Calculated properties

With Boltzmann equation in the hybrid HSE06, with Sr's mass set to 140, we obtain for SrCeCu2O4 (C2/m) (temperature: 300, grain: 50, mass of: Sr, mass: 140.0) an orientationally averaged lattice thermal conductivity κ_lat with boundary scattering in 50 nm grains and a modified mass for one element (HSE06-BTE, T = 300 K) of 3.96 W/mK.

With Boltzmann equation in the hybrid HSE06, with Rh's mass set to 192.2, we obtain for Rh₂CdSe₄ (Fd3̄m, No. 227) (temperature: 300, grain: 50, mass of: Rh, mass: 192.2) an orientationally averaged lattice thermal conductivity κ_lat with boundary scattering in 50 nm grains and a modified mass for one element (HSE06-BTE, T = 300 K) of 4.10 W/mK.